Computed values

RPBE gives diffusion of the pair of substitutional P and a vacancy on Si sites along the (114)[1-10] symmetric tilt grain boundary in C11b WSi2 (remark: not checked against measurements) a segregation energy relative to the same defect in bulk WSi$_2$ (negative = favourable) of -1.54 eV.